Simulation summary

Crystal  Space group  Case  Functional  Remark  Result
Si dangling bond with mixed back-bonding (two O, one Si) near SiO2-covered Si(001), model 2  -  0.9 Å into the amorphous SiO2 from interface 1, total charge 0, reaction: Si-H + NH3 → Si-NH2 + H2  r2SCAN+rVV10  one path at one site in one model; not checked against measurements  forward reaction barrier 1.20 eV; reverse barrier 0.76 eV; reaction energy 0.44 eV
reaction MoH2Cp2* → MoHCp2* + H* on Mo(321) precovered with 10.8 O per nm²  -  periodic surface cell of 1.67 square nanometres  harmonic transition-state theory on r2SCAN+rVV10//rev-vdW-DF2  the same calculation in rev-vdW-DF2 missed its lab check on clean surfaces' barriers; an adsorbate's ring lies on the surface, and has nearly left its metal; an adsorbed state may be short-lived; it may split as it lands; no saddle, as the path falls straight to the products; may be too fast, as any rise to the separated fragments isn't counted  log10(k_1/s⁻¹), forward step, T = 200 °C 13.0; log10(k_1/s⁻¹), forward step, T = 300 °C 13.1; log10(k_1/s⁻¹), forward step, T = 400 °C 13.1
Ga_i in Si-rich a-SiN:H with 13 at.% H  -  averaged over cells with only the lowest-energy site of each counted  r2SCAN+rVV10 on r2SCAN geometries  not checked against measurements; the glass is a bond-switching model  transition level ε(0/+1) measured from the VBM 1.69 eV
cleavage of the Ga–P bond by HBr in water for the GaCl2(H2O)-PH2 cluster model of GaP  -  3 additional explicit water molecules, 1 M preassociated etchant, incoming ligand binds to the metal first  r2SCAN-D4/SMD//B3LYP-D4  this method missed its lab check; includes the metal's uptake of water; the metal may hold too few waters  first-intermediate Gibbs energy relative to separated reactants, bond unbroken and no new group apart from water on the metal at 25 °C -4.2 kJ/mol
Co replacing Ni at the coincidence heterointerface of NiAl(110) and the Ta-terminated (0001) face of WC-prototype TaN  -  area per solute 1.51 nm², supercell with 13:20 surface cells, rotation angle 16.1°, in-plane strains in TaN of 1.5% and -0.6%  r2SCAN  not checked against measurements; an idealized interface, with no sites tried inside the TaN; the host has moments that may be an artifact; its electronic state is unsure; the conductor would break within itself first  surface segregation energy from a substitutional site in bulk NiAl to the TaN fracture surface (negative if favorable) 0.76 eV
a shorted capacitor of polar (Pca21) ZrO2 (001) between SrO-ended SrVO3(001) electrodes  -  8 cation planes thick, cubic perovskite SrVO3 strained to fit the film, abrupt single-domain model, polarization counted from cubic fluorite  r2SCAN+rVV10  the same calculation in HSE06 missed its lab check; the electrode is strained by up to 6.3%; sensitive to spin  electron Schottky barrier height with polarization pointing away from the interface 1.44 eV; E_C − E_F at the interface that the polarisation points towards 2.01 eV; hole Schottky barrier height with polarization pointing away from the interface 2.96 eV; hole barrier height for polarization directed toward the interface 2.39 eV
third intermediate in the aqueous cleavage of the In-O bond of In(OH)2(H2O)-OSi(OH)3 (a cluster model of a silicate of In) by HF2⁻  -  3 further explicit waters, etchant at 1 mol/L, a path on which the metal first binds the new group; at this point: with the bond whole and a new group other than water on the metal  B3LYP-D4/C-PCM  -  length of the In–O bond to the leaving group 2.327 Å
hydroxylated monoclinic HfO2(-111), with 2.3 terminal OH and 2.3 bridging OH per nm²  -  F atom (in ClF, which has no bond to the surface; bonded to Cl; accepting an H bond from O) of reacted ClF3 (split into ClF2 (on Hf) and F (on Hf)), coverage 0.76 per nm²  r2SCAN ΔSCF on r2SCAN+rVV10 geometries  not checked against measurements; other products may be lower; less sure, as electrons probably drifted into a level that the hole pulls down  ΔBE F 1s vs. gaseous ClF3 reference averaged over 3 F atoms bonded to Cl -2.84 eV; final-state (screening) contribution to the F 1s binding-energy shift relative to F bonded to Cl in gaseous ClF3, averaged over 3 such atoms -1.63 eV
In dangling bond (backed by two P and one O) with added OH near the interface of Al2O3 on In-terminated InP(001)  -  interface 2: InP(001)/Al2O3, lower InP face, cation termination, 0.3 Å into InP  HSE06  one site in one model; the defect moves or rebonds away from this site; the site was built around H, so may be tight; a lower structure may be missing; the passivant also bonds to other atoms; not checked against measurements  passivation ΔE referenced to molecular O2 and H2, midgap Fermi level of InP, negative if exothermic -2.79 eV; defect passivation reaction energy from H2O evolving 1/2 H2, exothermic negative, E_F at midgap of InP -0.17 eV
the gas-phase ligand exchange Al(CH3CH(CH3)O)(CH3)2 + SiCl(CH3)3 → Al(CH3)2Cl + Si(CH3)3(OCH(CH3)2)  -  -  ωB97X-D3(BJ)  -  activation entropy at 298 K and 1 bar relative to the separated reactants on the singlet surface -223.0 J/(mol K); vibrational zero-point component of Δ‡H on the singlet PES referenced to the separated reactants 8.5 kJ/mol
a single Ti adatom at a B step (with a triangular microfacet) of Co(0001)  -  -  transition-state theory on RPBE  the same calculation in r2SCAN+rVV10 missed its lab check on barriers; the search for paths was incomplete; only a scale, as the barrier is under 3 kT  on-terrace surface-diffusion hopping rate per path at 400 °C 1.7e+11 s⁻¹
amorphous In-Ga-Zn oxide (In:Ga:Zn = 2:1:3)  -  In atom (with a share of the trapped electrons; neighbours O at 2.09, 2.11, 2.17, 2.29 and 2.49 Å; nearest metal In at 2.72 Å; 2.26 Å from the defect) at an O vacancy holding one H (charge -1; as H on metal; the missing O was bonded to 2 In and 2 Zn; nearest metals In at 1.4 Å, In at 2.3 Å, Zn at 2.4 Å, Zn at 3.1 Å and Zn at 3.1 Å)  LAK ΔSCF on r2SCAN geometries  not checked against measurements; a learned potential made the glass; it may ionize in a larger cell; metals trap two of the electrons, and in HSE06 such forms are almost never as stable as charge +1; without the cell's charged background, about 0.2 eV higher per unit of positive charge  ΔE_B(In 3d) with respect to the pristine-film In average -0.81 eV
Al3Sc growth by thermal ALD (ScBr3 → Al(CH3CH(CH2)CH3)3) on Al3Sc(111) with Al/Sc termination  -  doses: 10 Pa for 2 s then 100 Pa for 10 s, with 5 s purges  a mean-field microkinetic model on r2SCAN+rVV10//rev-vdW-DF2 (worse than guessing on published processes)  this model missed its lab check; the cycles deposit an excess of the co-reactant's metal, with solid C favoured; the co-reactant alone keeps depositing its own metal  net Sc growth per cycle at 300 °C 0.00 atoms/nm²
onefold-coordinated O atom bonded to a single Si near the interface of amorphous SiO2 on monolayer MoS2  -  2.4 Å into the amorphous SiO2 from interface 2, total charge 0, reaction: O-H → bare O + H on a nearby anion  RPBE  one path at one site in one model; not checked against measurements  forward reaction barrier 2.30 eV; reverse barrier 0.23 eV; reaction energy 2.07 eV
α-alumina  R-3c  Mg_Al-Ga_Al associate, charge +2, spin 3/2, about C1 symmetry, nucleus: Mg with 6 O at 1.89 to 2.22 Å, part of the defect, 3.25 Å from the atom with the most spin  DD-PBE0 on HSE06 geometries  the isotropic part lacks core polarization  ²⁵Mg isotropic hyperfine coupling constant 0.09 MHz; b(²⁵Mg) = (A∥ − a)/2 -0.08 MHz
O_i near the Al2SiO5/GaN(0001) interface  -  0.0 Å into the amorphous Al2SiO5 from interface 2, the N face, (000-1), of GaN against Al2SiO5, bonded to 1 Al + 3 Ga at charge +2, bonded to 1 Ga + 2 Si at charge -2  HSE06  one site in one model; the defect moves or rebonds away from this site; its depth differs with its charge  net spin magnetic moment in charge state +2 0.00 μ_B; minimum bond length at the O atom (O–Ga bond), charge state +2 1.943 Å; net atomic charge on the O atom from IAO population analysis, charge state +2 -0.72 e
α-cristobalite SiO2(101) with 4.9 single silanols per nm²  -  band of the bend of CH bonded to two C and Ru (mixed with the C-C stretch of CH bonded to two C and Ru; the highest in wavenumber of 5 such; 2 modes per cell) at the reacting site before the step O-Ru(C5H5)* + H2O + H2O → O-Ru(OH)* + CpH + H2O (earlier: RuCp2 binds at O-H and loses Cp as CpH), 1.6 nm² cell  rev-vdW-DF2  not checked against measurements  surface-normal component of the infrared intensity per cell 0.7 km/mol
InGaZnO4  P2/m  F on O's site next to W on In's site, with its cations ordered, on the In site with 6 O neighbours at a mean 2.19 Å and the O site with 1 Ga + 3 In neighbours at a mean 2.15 Å, net spin 1 μB at charge +3 and 2 μB at charge +2  HSE06  the pair isn't bound at some charges; such barriers missed their lab check, and real ones can be far lower  classical h⁺ capture barrier (CCD curve crossing, q_initial = +2) 0.92 eV
the reaction Ti(CH3NCH2)(N(CH3)2)* → Ti(N(CH3)2)* + CH3NCH2* on Si/Ti-terminated Ti5Si3(0001)  -  -  harmonic transition-state theory on r2SCAN+rVV10//rev-vdW-DF2  the same calculation in rev-vdW-DF2 missed its lab check on barriers; run without spin, with rev-vdW-DF2's change with spin added; the program warned about an electronic state  log10(k_1/s⁻¹), forward step, T = 200 °C 4.2; log10(k_1/s⁻¹), forward step, T = 300 °C 5.8; log10(k_1/s⁻¹), forward step, T = 400 °C 6.9; log10 of the reverse reaction rate per site in s⁻¹ at unit coverages and 300 °C 9.5
amorphous ternary oxide containing indium and zinc in a mole ratio of 1 to 5  -  H atom (neighbours Zn at 1.69 Å (which has 3 O), Zn at 1.74 Å (3 O), Zn at 1.75 Å (3 O); nearest O at 2.36 and 2.52 Å) at an O vacancy with one H 3.3 Å away (charge 0; as H on metal; the missing O was bonded to 4 Zn; the metals nearest to the vacant site are In at 1.8 Å, Zn at 2.0 Å, Zn at 2.1 Å, In at 2.5 Å and Zn at 3.4 Å)  LAK on r2SCAN geometries  not checked against measurements; a learned potential made the glass; it may ionize in a larger cell; this form is never the stable one in HSE06  ¹H isotropic hyperfine coupling constant 1.7 MHz; ¹H A-tensor principal value (smallest by absolute value) 0.7 MHz; principal value of A(¹H) with the second-largest magnitude 0.9 MHz; principal ¹H hyperfine coupling constant of greatest magnitude 3.4 MHz
zinc blende ZnO with Y on 4.17% of the cation sites and compensating vacancies on 2.08% of the cation sites  -  stress-free, one quasi-random Zn45Y2O48 cell  r2SCAN+rVV10  not checked against measurements  ΔE vs. wurtzite (B4) 21.2 meV per formula unit
near-interface Ga dangling bond (three N neighbours) with an extra O, Si3N4 on polar-face Al0.25Ga0.75N  -  interface 1: metal-face Al0.25Ga0.75N(0001)/Si3N4, 0.6 Å into Al0.25Ga0.75N  HSE06  one site in one model; the site was built around H, so may be tight; a lower structure may be missing; the passivant also bonds to other atoms; not checked against measurements  E_b vs. free O atom (E_F = E_V of Al0.25Ga0.75N, positive when bound) 1.77 eV; oxygen binding energy referenced to the isolated atom (Fermi energy at the center of the Al0.25Ga0.75N bandgap, positive if favorable) 5.49 eV
dinickel silicide  Pnma  vacancy-assisted molybdenum migration, substitutional on the Ni site, paired with a Ni vacancy, b < a < c setting  r2SCAN  this method missed its lab check  activation energy of diffusion at a fixed vacancy concentration 1.69 eV
reaction Al(N(CH3)2)(hfac)* → Al(N(CH3)2)* + hfac* on Al/Cu-terminated θ-CuAl2(101)  -  hfac: hexafluoroacetylacetonate  r2SCAN+rVV10//rev-vdW-DF2  the same calculation in rev-vdW-DF2 missed its lab check; the surface itself rearranges; a much lower path may exist; DFT didn't follow the whole path  activation energy from the adsorbed reactant 1.85 eV
reaction Ru(dmbd)(CO)3* → Ru(CH3C(CH2)C(CH2)CH2)(CO)3* + H* on Al-terminated RuAl(100) precovered with 22.3 Ru per nm²  -  1.61 nm² cell, dmbd: 2,3-dimethylbutadiene  RPBE//rev-vdW-DF2  an adsorbed state may be short-lived; it may split as it lands; the search may have missed a lower arrangement of the layer  activation energy from the adsorbed reactant 0.35 eV
HNMe2 adsorbed on zinc-blende ZnS(110), with one H2S for each top Zn, a third of them split into SH and H  -  molecularly adsorbed at 0.82 per nm²  ωB97M-V//r2SCAN+rVV10  not checked against measurements; the surface is metastable, as it has a lower form; at best metastable, as a reacted form is lower in r2SCAN+rVV10  E_ads (negative for stable adsorption) -0.48 eV
diffusion of the pair of substitutional Al and a vacancy on Ti sites along the Σ5 (001) twist grain boundary in rock-salt TiN  -  -  RPBE  not checked against measurements  migration energy barrier in the [310] direction 1.95 eV; migration energy barrier in the [-130] direction 1.95 eV; excess migration barrier over bulk for the easiest direction -1.53 eV; migration barrier in the easiest direction minus the bulk's, plus the segregation energy -2.67 eV
tungsten disilicide  I4/mmm  C11b, tension ∥ [111], all other σ_ij = 0  r2SCAN  not checked against measurements; approximate; only a few wavevectors were tested  ideal strength (true stress, limited by phonon instability) 37.5 GPa; engineering strain at which the crystal first becomes unstable in tension 11.4 %
sinoite (disilicon dinitride oxide)  -  N_O-F_O associate, charge +1, spin 1/2, about Cs symmetry, nucleus: Si with 1 O at 1.62 Å and 3 N at 1.71 to 1.74 Å, 4.18 Å from the atom with the most spin, mean of 2 alike  PBEsol on HSE06 geometries  -  Voronoi spin population of the atom 0.003 electrons
RuCl4 on the (0001) surface of ruthenium precovered with 13.8 aluminum atoms per nm²  -  periodic surface cell of 1.02 square nanometres  r2SCAN+rVV10//rev-vdW-DF2  the same calculation in rev-vdW-DF2 missed its lab check on clean surfaces; may be bound too weakly, as this method favours another spin  adsorption energy (negative values indicate binding) -6.24 eV
silicon  -  Ge_Si-Au_Si associate, charge 0, spin 3/2, about C3v symmetry, nucleus: Si with 3 Si at 2.35 Å and 1 Ge at 2.38 Å, 3.96 Å from the atom with the most spin, mean of 3 alike  r2SCAN on HSE06 geometries  the ground state is unsure  Voronoi spin population of the atom 0.043 electrons
aluminum nitride  -  Vac_Al-Ga_Al associate, charge -2, spin 1/2, about Cs symmetry, nucleus: Al with 4 N at 1.88 to 1.90 Å, 4.6 Å from the atom with the most spin, mean of 2 alike  r2SCAN on HSE06 geometries  the isotropic part lacks core polarization  isotropic hyperfine parameter a for ²⁷Al 1.06 MHz; ²⁷Al anisotropic hyperfine constant b (A∥ = a + 2b) 1.12 MHz